Relaxed structures from a DFT study of As on Si's site next to Sc on Si's site in SiC (P63mc); 4H polytype, on the Si site with 4 C at 1.89 to 1.90 Å and the Si site with 4 C at 1.88 to 1.89 Å

They can include metastable forms, forms that only their symmetry keeps from distorting, and reference structures, such as a clean host or a free molecule. Many lattices were held, and may come from another functional. Learned potentials proposed many of the starting structures, and made any amorphous part.

A supercell with the defect (1 As, 80 C, 1 Sc and 78 Si atoms), relaxed in r2SCAN:
160
Lattice="-6.1558 10.6622 0 7.6948 -2.6655 -10.0772 -12.3116 -5.3311 0" pbc="T T T"
Si -0.004 -5.327 -10.066
Si 1.54 -2.662 -10.074
Si -6.161 -0.01 -10.067
Si -3.078 -0.006 -10.067
Si -7.704 2.665 -10.067
Si -4.64 2.651 -10.068
Si -1.512 2.655 -10.056
Si 0.005 5.332 -10.076
Si -3.073 5.357 -10.056
Si -6.156 -5.33 -10.049
C -3.062 -5.325 -8.209
C -7.709 -2.657 -8.21
C -4.605 -2.653 -8.208
C -1.535 -2.662 -8.19
C 1.54 -2.664 -8.186
C 4.613 -2.683 -8.21
C -9.237 -0.001 -8.194
C -6.16 -0.002 -8.181
C -3.074 0.004 -8.185
C -0.006 0.003 -8.192
C 3.059 0.007 -8.211
C -10.772 2.651 -8.21
C -7.698 2.664 -8.18
C -4.617 2.664 -8.186
C -1.536 2.666 -8.181
C 1.536 2.666 -8.192
C -6.149 5.336 -8.184
C -3.077 5.329 -8.183
C 0 5.33 -8.191
C -6.158 -5.332 -8.137
Si -4.574 -6.245 -7.57
Si -3.078 -3.553 -7.571
Si 0.001 -3.551 -7.555
Si -6.158 -3.503 -7.57
Si -7.704 -0.888 -7.554
Si -4.614 -0.882 -7.556
Si -1.541 -0.886 -7.555
Si 1.53 -0.885 -7.555
Si 4.565 -0.916 -7.57
Si -9.238 1.77 -7.554
Si -6.16 1.774 -7.553
Si -3.076 1.779 -7.553
Si 0.003 1.776 -7.553
Si 3.077 1.776 -7.565
Si -7.687 4.444 -7.557
Si -4.616 4.441 -7.554
Si -1.535 4.445 -7.553
Si 1.539 4.442 -7.558
Si -3.081 7.105 -7.55
Si -0.001 7.11 -7.564
C -7.919 -6.348 -5.752
C -9.235 -3.556 -5.668
C -3.08 -3.553 -5.67
C -6.156 -3.318 -5.747
C -10.776 -0.89 -5.663
C -7.716 -0.862 -5.66
C -1.553 -0.886 -5.662
C 1.486 -0.886 -5.662
C -4.595 -0.844 -5.66
C -9.221 1.748 -5.661
C -12.314 1.78 -5.668
C -6.152 1.777 -5.661
C -3.069 1.792 -5.661
C -0.003 1.778 -5.661
C -10.57 4.328 -5.746
C -7.646 4.444 -5.661
C -4.609 4.43 -5.662
C -1.534 4.445 -5.661
C -6.159 7.108 -5.662
C -3.104 7.064 -5.659
Sc -6.173 -5.34 -5.171
Si -7.699 -2.633 -5.054
Si -4.616 -2.622 -5.085
Si 3.036 -0.019 -5.056
Si -10.746 2.648 -5.055
Si -9.196 5.313 -5.084
Si -1.576 7.972 -5.055
Si -1.54 -2.664 -5.047
Si -12.309 0.004 -5.041
Si -9.236 -0.001 -5.038
Si -6.161 0.004 -5.046
Si -3.07 0.022 -5.039
Si -0.023 0.002 -5.037
Si -7.692 2.662 -5.047
Si -4.615 2.662 -5.038
Si -1.533 2.674 -5.038
Si 1.539 2.664 -5.041
Si -6.132 5.331 -5.043
Si -3.081 5.311 -5.036
Si -4.622 7.996 -5.044
C -9.237 -5.334 -3.155
C -7.696 -2.665 -3.152
C -4.615 -2.625 -3.168
C -6.156 0.002 -3.154
C -13.854 2.663 -3.154
C -10.772 2.664 -3.152
C -7.692 2.665 -3.155
C -9.196 5.312 -3.168
C -6.149 5.33 -3.154
C -7.694 7.996 -3.155
C -4.616 7.996 -3.154
C -10.773 -2.666 -3.149
C -12.311 0 -3.149
C -9.235 -0.001 -3.148
C -3.075 0.008 -3.149
C -0.006 0.002 -3.147
C -4.615 2.665 -3.149
C -1.537 2.667 -3.149
C -3.077 5.324 -3.147
C -12.342 5.312 -3.004
Si -10.773 -4.444 -2.521
Si -7.715 -4.436 -2.495
Si -12.312 -1.777 -2.516
Si -9.234 -1.776 -2.519
Si -6.177 -1.762 -2.515
Si -3.057 -1.76 -2.518
Si -13.851 0.887 -2.52
Si -10.771 0.886 -2.52
Si -7.696 0.887 -2.521
Si -4.618 0.89 -2.519
Si -1.536 0.896 -2.511
Si -12.315 3.53 -2.495
Si -9.231 3.527 -2.516
Si -15.388 3.554 -2.52
Si -6.154 3.553 -2.523
Si -3.074 3.551 -2.513
As -10.776 6.216 -2.506
Si -7.667 6.227 -2.516
Si -4.611 6.221 -2.522
Si -6.151 8.886 -2.523
C -10.774 -4.443 -0.627
C -12.313 -1.778 -0.618
C -9.229 -1.773 -0.628
C -6.154 -1.778 -0.622
C -13.851 0.886 -0.627
C -10.767 0.89 -0.628
C -7.692 0.89 -0.626
C -4.618 0.887 -0.628
C -1.539 0.892 -0.617
C -12.312 3.534 -0.601
C -15.388 3.554 -0.622
C -9.235 3.555 -0.624
C -6.16 3.556 -0.633
C -3.076 3.551 -0.618
C -13.866 6.229 -0.601
C -10.757 6.227 -0.563
C -7.691 6.22 -0.627
C -4.618 6.221 -0.632
C -9.23 8.883 -0.631
C -6.155 8.881 -0.633
Si -10.767 -2.663 -0.008
Si -12.307 0.003 -0.007
Si -9.232 0.001 -0.001
Si -3.078 -0.001 -0.006
Si 0 -0.006 -0.007
Si -7.693 2.665 0
Si -4.623 2.668 -0.008
Si -6.151 5.33 -0.001
Si -3.083 5.332 -0.008
Si -4.617 7.996 -0.002

A supercell with the defect (80 C, 1 Sc and 79 Si atoms, charge -1), relaxed in r2SCAN:
160
Lattice="-6.1558 10.6622 0 7.6948 -2.6655 -10.0772 -12.3116 -5.3311 0" pbc="T T T"
Si -1.538 -2.665 -10.05
Si 4.616 -2.663 -10.068
Si -9.229 0.002 -10.07
Si 6.157 -0.002 -10.076
Si -10.767 2.666 -10.07
Si -1.54 2.659 -10.067
Si 1.539 2.663 -10.069
Si -3.082 5.333 -10.066
C -6.154 -5.329 -8.186
C -3.081 -5.346 -8.207
C -7.699 -2.663 -8.191
C -4.633 -2.66 -8.208
C 1.555 -2.659 -8.208
C 4.623 -2.661 -8.183
C -9.23 0 -8.182
C -6.158 0 -8.191
C -3.091 0.007 -8.208
C 0.013 0.011 -8.207
C 3.082 0.003 -8.189
C -10.771 2.665 -8.184
C -7.695 2.664 -8.191
C -4.62 2.664 -8.192
C -1.543 2.662 -8.179
C 1.543 2.669 -8.184
C -6.155 5.317 -8.208
C -3.082 5.33 -8.178
C 0 5.33 -8.189
C -1.539 -2.665 -8.143
Si -4.618 -6.225 -7.551
Si -6.163 -3.551 -7.555
Si -3.121 -3.578 -7.563
Si 0.041 -3.577 -7.563
Si -7.695 -0.889 -7.555
Si -4.617 -0.89 -7.563
Si 1.539 -0.888 -7.563
Si 4.619 -0.887 -7.554
Si -1.539 -0.841 -7.563
Si -9.232 1.778 -7.555
Si -6.157 1.777 -7.557
Si -3.085 1.777 -7.552
Si 0.004 1.782 -7.552
Si 3.076 1.779 -7.554
Si -7.696 4.444 -7.562
Si -4.621 4.437 -7.551
Si -1.539 4.442 -7.554
Si 1.54 4.446 -7.556
Si -3.072 7.111 -7.552
Si 0.003 7.105 -7.556
C -7.697 -6.22 -5.661
C -3.288 -3.673 -5.745
C -9.247 -3.551 -5.66
C -6.205 -3.552 -5.66
C -10.764 -0.875 -5.66
C -7.697 -0.888 -5.66
C -4.618 -0.89 -5.667
C 1.537 -0.888 -5.668
C -1.537 -0.654 -5.745
C -12.303 1.765 -5.661
C -9.228 1.779 -5.66
C -6.159 1.776 -5.662
C -3.099 1.802 -5.659
C 0.021 1.817 -5.658
C -10.796 4.401 -5.657
C -7.697 4.445 -5.667
C -4.604 4.413 -5.659
C -1.536 4.442 -5.66
C -5.953 6.995 -5.744
C -3.032 7.111 -5.659
Si -4.653 -2.683 -5.051
Sc -1.541 -2.665 -5.115
Si 0.001 0.038 -5.051
Si -4.583 7.981 -5.051
Si -6.16 -5.332 -5.042
Si -7.716 -2.665 -5.036
Si -10.768 -2.646 -5.036
Si -9.229 0.007 -5.038
Si -6.154 -0.001 -5.039
Si -3.077 0.03 -5.049
Si 3.073 -0.001 -5.042
Si -10.776 2.647 -5.036
Si -13.829 2.665 -5.039
Si -7.693 2.671 -5.039
Si -4.618 2.665 -5.035
Si -1.542 2.667 -5.042
Si -9.268 5.312 -5.05
Si -6.129 5.318 -5.049
Si -3.075 5.33 -5.043
Si 0.001 5.328 -5.038
C -9.234 -5.332 -3.153
C -4.619 -2.667 -3.151
C 0.001 0.001 -3.152
C -13.846 2.666 -3.151
C -1.54 2.664 -3.15
C -12.311 5.331 -3.152
C -9.235 5.329 -3.15
C -6.156 5.331 -3.15
C -3.079 5.33 -3.152
C -4.614 7.997 -3.151
C -10.77 -2.661 -3.146
C -7.7 -2.664 -3.146
C -12.311 -0.001 -3.148
C -9.232 0.001 -3.148
C -6.156 0 -3.148
C -3.078 -0.001 -3.15
C -10.772 2.659 -3.146
C -7.694 2.666 -3.148
C -4.619 2.664 -3.147
C -7.694 7.995 -2.972
Si -10.774 -4.445 -2.523
Si -7.695 -4.445 -2.523
Si -12.313 -1.78 -2.52
Si -9.234 -1.773 -2.511
Si -6.153 -1.78 -2.52
Si -3.073 -1.781 -2.496
Si -13.852 0.889 -2.523
Si -10.77 0.885 -2.513
Si -7.694 0.889 -2.515
Si -4.611 0.887 -2.52
Si -1.538 0.883 -2.52
Si -15.39 3.551 -2.522
Si -12.31 3.554 -2.521
Si -9.233 3.556 -2.519
Si -6.153 3.558 -2.52
Si -3.078 3.553 -2.521
Si -10.769 6.221 -2.519
Si -7.695 6.224 -2.496
Si -4.62 6.221 -2.521
Si -6.159 8.881 -2.498
C -10.769 -4.445 -0.63
C -12.312 -1.779 -0.627
C -9.234 -1.774 -0.617
C -6.157 -1.777 -0.625
C -13.854 0.89 -0.631
C -10.771 0.885 -0.618
C -7.695 0.888 -0.619
C -4.612 0.892 -0.627
C -1.536 0.886 -0.621
C -15.386 3.554 -0.626
C -12.313 3.555 -0.63
C -9.234 3.551 -0.625
C -6.15 3.555 -0.627
C -3.075 3.555 -0.624
C -13.85 6.216 -0.631
C -10.77 6.22 -0.62
C -7.696 6.198 -0.598
C -4.618 6.222 -0.623
C -9.25 8.894 -0.597
C -6.138 8.894 -0.599
Si -10.773 -2.672 -0.006
Si -7.695 -2.671 -0.006
Si -12.318 0.001 -0.007
Si -6.149 0.002 -0.006
Si -13.85 2.666 -0.003
Si -10.777 2.667 -0.006
Si -7.689 2.669 -0.005
Si -4.615 2.667 -0.001
Si -15.388 5.33 -0.003
Si -12.311 5.331 -0.002
Si -3.08 5.333 -0.002
Si -7.695 7.995 -0.01
